Q: What does PBEsol give for the (110) surface of AmP (Fm-3m) (6.0 Å film)?
A: The net moment is 3.03 μB per atom.

Task: estimate the HSE06 result for MgGeO3 (C2).
Answer: lattice constant a 15.42 Å, lattice constant b 8.955 Å and lattice constant c 10.01 Å

Task: estimate the r²SCAN+SOC result for Al substituting for Ge in CaYAuGe (F-43m) (1 in 8).
Answer: density of states within about 0.4 eV of the Fermi level 0.294 states/eV per atom

Task: estimate the r2SCAN result for a neutral vanadium vacancy in AlC4TiV2 (P-1, #2) (supercell size: 32 atoms).
Answer: mean outward shift of the defect site's first shell of neighbours 0.076 Å and largest shift of a host atom 0.115 Å